First-principles data

According to HSE12, HfTi₅In₆(001) [Immm] (slab thickness = 12.6 Å) has a calculated band gap of 0.00 eV. According to DFT-HSE06, Mg₂InN(112̄0) [R3̄m] (slab thickness = 8.0 Å) has a work function of 3.90 eV. According to DFT (LDA), NiBi₄(100) [P4/nbm] (slab thickness = 9.7 Å) has a work function of 3.99 eV. At the SG4 level, Sr substituting for In in InTe [Fm-3m] (1 in 16) shows a near-Fermi-level density of states (DOS, window half-width ≈ 0.4 eV) of 0.440 states/eV per atom. At the DFT-r2SCAN level, the neutral xenon interstitial (Xeᵢ) in Sr₂IrCu₃Ga₄ [P4̄m2] (supercell of 30 atoms) shows a largest host-atom relaxation distance of 1.460 Å. According to optB88-vdW, Sc3CoIn2 [P4/mmm] has a near-Fermi-level density of states (DOS, window half-width ≈ 0.4 eV) of 0.704 states/eV per atom and a maximum local spin moment of 0.555 Bohr magnetons. At the DFT-r2SCAN level, a neutral platinum monovacancy (VPt) (next to 6 La and 1 Ru) in La₆RuPt₂Pd [R3] (supercell of 30 atoms) shows a mean radial shift ⟨Δr⟩ of the defect's first neighbours (negative if inward) of 0.000 Å and a largest host-atom relaxation distance of 0.094 Å. At the DFT-HSE06 level, platinum replacing palladium (PtPd) (12-fold site) in Pd₅AgSi [P4/mmm] (1-in-20 replacement) shows a near-Fermi-level density of states (DOS, window half-width ≈ 0.4 eV) of 0.284 states/eV per atom. At the DFT-HSE06 level, TiNi₄Al₅(110) [P4/mmm] (slab thickness = 8.0 Å) shows a near-Fermi-level density of states (DOS, window half-width ≈ 0.2 eV) of 0.375 states/eV per atom. At the DFT-HSE06 level, a neutral magnesium-on-nickel antisite defect (MgNi) in MgNi₂In [P4/mmm] (supercell size: 32 atoms, reference: pure elements) (remark: doubtful: it includes the strain energy of another functional's geometry) shows a defect formation enthalpy ΔH_f of 0.79 eV. At the DFT-r2SCAN level, tantalum replacing iridium (TaIr) in IrAl₃ [P6₃/mmc] (Ta doping level: 12.5%) shows a near-Fermi-level density of states (DOS, window half-width ≈ 0.4 eV) of 0.159 states/eV per atom. At the DFT-PBEsol level, KAgF₃ [Pm3̄m] shows an E_f of -1.86 eV per atom. At the PBEsol+DMFT level, a neutral Nb vacancy in TiTaNb2Co8 [P-4m2] (24-atom cell) shows a largest paramagnetic-state d-shell local moment at long times of 0.344 Bohr magnetons and a largest unscreened (instantaneous) d-shell local moment of 1.765 Bohr magnetons. According to DFT-r2SCAN, sodium replacing germanium (NaGe) in chalcopyrite ZnGeAs₂ [I4̄2d] (Na doping level: 12.5%) has a calculated HOMO-LUMO energy gap ΔE_HL of 0.000 eV. According to MACE-MPA-0 (machine-learned potential), Nb2Ni7 [C2/m] has an E_f of -0.24 eV per atom. According to DFT-HSE06, Ni₅Cu(112̄0) [P6̄m2] (slab thickness = 6.1 Å) has a net magnetic moment μ of 0.73 μB per atom.